Task: estimate the r²SCAN result for H1 Ir1 La1 P1 (space group P4/nmm).
Answer: unscreened free-electron (Drude) plasma energy 1.98 eV, minimum Drude plasma frequency over polarization directions 1.66 eV, lowest plasmon energy 15.92 eV, absorptance averaged over the solar spectrum in the opaque limit 54 %, visible light transmittance of a 10 nm film 29 % and hyperbolic spectral bandwidth Δ(ħω) 0.00 eV

Q: What does r²SCAN give for Mg1 Ni6 Zn5 (space group Immm)?
A: The unscreened free-electron (Drude) plasma energy is 5.82 eV, the minimum Drude plasma frequency over polarization directions is 4.81 eV, the lowest plasmon energy is 13.04 eV, the −ε′/ε″ (633 nm) is 0.58, the absorptance averaged over the solar spectrum in the opaque limit is 37 % and the visible light transmittance of a 10 nm film is 36 %.

Task: estimate the r²SCAN result for Ba2MgPd4Ge3 (space group P-4m2).
Answer: unscreened free-electron (Drude) plasma energy 4.08 eV, minimum Drude plasma frequency over polarization directions 3.18 eV, lowest plasmon energy 11.90 eV, −ε′/ε″ (633 nm) 0.55, absorptance averaged over the solar spectrum in the opaque limit 40 % and visible light transmittance of a 10 nm film 42 %

Q: What does r²SCAN give for Mo5 Nb1 W4 (space group P4/mmm)?
A: The unscreened free-electron (Drude) plasma energy is 6.84 eV, the minimum Drude plasma frequency over polarization directions is 6.16 eV, the lowest plasmon energy is 11.95 eV, the −ε′/ε″ (633 nm) is 0.05, the absorptance averaged over the solar spectrum in the opaque limit is 36 % and the visible light transmittance of a 10 nm film is 18 %.

Q: What does r²SCAN give for Al4 Co3 Rh1 (space group P4/mmm)?
A: The unscreened free-electron (Drude) plasma energy is 4.11 eV, the minimum Drude plasma frequency over polarization directions is 3.09 eV, the lowest plasmon energy is 20.62 eV, the absorptance averaged over the solar spectrum in the opaque limit is 47 %, the visible light transmittance of a 10 nm film is 31 % and the hyperbolic spectral bandwidth Δ(ħω) is 0.00 eV.

Task: estimate the r2SCAN+rVV10 result for Ca3 Sb4 (space group Cmcm).
Answer: unscreened free-electron (Drude) plasma energy 2.00 eV, minimum Drude plasma frequency over polarization directions 1.36 eV, lowest plasmon energy 13.98 eV, absorptance averaged over the solar spectrum in the opaque limit 49 %, visible light transmittance of a 10 nm film 26 % and hyperbolic spectral bandwidth Δ(ħω) 0.20 eV

Q: What does r²SCAN give for Os1 Sc2 Zn1 (space group P4/mmm)?
A: The unscreened free-electron (Drude) plasma energy is 4.81 eV, the minimum Drude plasma frequency over polarization directions is 4.45 eV, the lowest plasmon energy is 12.74 eV, the absorptance averaged over the solar spectrum in the opaque limit is 47 %, the visible light transmittance of a 10 nm film is 23 % and the hyperbolic spectral bandwidth Δ(ħω) is 0.25 eV.

Task: estimate the r²SCAN result for ScRhSi (space group Pnma).
Answer: unscreened free-electron (Drude) plasma energy 2.67 eV, minimum Drude plasma frequency over polarization directions 2.15 eV, lowest plasmon energy 18.20 eV, absorptance averaged over the solar spectrum in the opaque limit 50 %, visible light transmittance of a 10 nm film 24 % and hyperbolic spectral bandwidth Δ(ħω) 0.00 eV

Task: estimate the r²SCAN result for Ga3 Mg2 Zn5 (space group Ibam).
Answer: unscreened free-electron (Drude) plasma energy 6.78 eV, minimum Drude plasma frequency over polarization directions 4.66 eV, lowest plasmon energy 12.83 eV, −ε′/ε″ (633 nm) 0.34, absorptance averaged over the solar spectrum in the opaque limit 27 % and visible light transmittance of a 10 nm film 12 %

Task: estimate the r²SCAN result for Ga2 Pd1 Rh1 Ti2 (space group P6̄m2).
Answer: unscreened free-electron (Drude) plasma energy 4.33 eV, minimum Drude plasma frequency over polarization directions 3.67 eV, lowest plasmon energy 16.07 eV, −ε′/ε″ (633 nm) 0.24, absorptance averaged over the solar spectrum in the opaque limit 41 % and visible light transmittance of a 10 nm film 25 %

Task: estimate the r²SCAN result for Cu4 Pd1 Zn1 (space group C2/m).
Answer: unscreened free-electron (Drude) plasma energy 7.08 eV, minimum Drude plasma frequency over polarization directions 6.10 eV, −ε′/ε″ (633 nm) 1.0, absorptance averaged over the solar spectrum in the opaque limit 25 %, visible light transmittance of a 10 nm film 34 % and hyperbolic spectral bandwidth Δ(ħω) 0.00 eV

Task: estimate the r²SCAN result for Al2 Co1 Ir2 Mn1 Zr2 (space group P4̄m2).
Answer: unscreened free-electron (Drude) plasma energy 2.47 eV, lowest plasmon energy 16.27 eV, absorptance averaged over the solar spectrum in the opaque limit 53 %, visible light transmittance of a 10 nm film 28 %, hyperbolic spectral bandwidth Δ(ħω) 0.00 eV and average interband ε₂ between 800 and 2500 nm 23